First-principles data

With WC, we obtain for a freestanding sheet of BiSF (remark: doubtful) an ionization energy of 7.0 eV.
Calculations on the (0 0 1) surface of orthorhombic LaIrIn$_{2}$ (space group Cmcm) (16.3 Å film) with DFT (LDA) yield a density of states within about 0.2 eV of the Fermi level of 0.587 states/eV per atom.
Calculations on the (001) surface of Y2GaTe (space group Cmcm) (8.2 Å film) with DFT-HSE06 (remark: doubtful: it includes the strain energy of another functional's geometry) yield a surface energy of 1.1 J/m2.
Calculations on a neutral vanadium monovacancy in hexagonal V$_{2}$RhC (space group P6$_{3}$/mmc) (32-atom cell) with r²SCAN+SOC yield a density of states within about 0.4 eV of the Fermi level of 0.763 states/eV per atom.
With DFT-PBEsol, we obtain for monoclinic TaW$_{8}$Mo$_{3}$ (space group C2/m) a density of states within about 0.4 eV of the Fermi level of 0.488 states/eV per atom.
Calculations on iodine on the selenium site in orthorhombic SrGa$_{2}$Se$_{2}$Te$_{2}$ (space group Cccm) (1 in 8) with DFT-r2SCAN yield a substitution energy of 1.1 eV.
With DD-PBE0, we obtain for ordered CdS₀.₂₅Se₀.₂₅Te₀.₅ (space group I4̄2m) a theoretical widest gap near the Fermi level of 1.080 eV and a theoretical gap between filled and empty levels of 1.080 eV.
With PBEsol+SOC, we obtain for tetragonal Ti$_{4}$MoWCr$_{6}$ (space group I4/mmm) a density of states within about 0.4 eV of the Fermi level of 1.342 states/eV per atom.
Calculations on the (010) surface of SnBiSe3 (space group P21/m) (4.0 Å film) with DFT-PBEsol yield a surface energy of 0.3 J/m2.
Calculations on the (311) surface of fluorite-type PtAl2 (space group Fm-3m) (14.2 Å film) with DFT-r2SCAN yield a work function of 4.4 eV.
Calculations on the (0 0 1) surface of orthorhombic DyPtGa (space group Pnma) (3.8 Å film) with DFT-PBEsol yield a net magnetic moment of 1.5 μB/atom.
With DFT-r2SCAN, we obtain for Y7RuO12 (space group P1) (middle pair) (remark: doubtful: the cells may differ in a second way, such as a distortion that only some of them made, so their differences needn't come from the stated change) an interaction energy of the pair (negative for attraction) of -0.121 eV.